First-principles data

formula	system	theory	remark	result
4H-silicon carbide	oxygen–oxygen defect pair (O_i–O_i), 4H polytype, charge +1, spin 1/2, about Cs symmetry, nucleus: C with 4 Si at 1.87 to 1.90 Å, 2.93 Å from the atom with the most spin, mean of 2 alike	DD-PBE0 on HSE06 geometries	this charge is never the stable one	¹³C Fermi contact term a 13.1 MHz; dipolar part of the ¹³C hyperfine interaction, (A∥ − A_iso)/2 2.72 MHz; local spin population from Voronoi analysis 0.023 electrons
H-transfer step from adsorbed CH3C(O)CHCHCHCH to the Rh(211) surface, CH3C(O)CHCHCHCH* → CH3C(O)CHCHCHC* + H*	-	r2SCAN+rVV10//rev-vdW-DF2	not checked against measurements; the slab's lower magnetic state isn't used	energy change of the surface reaction, each species adsorbed on its own -0.66 eV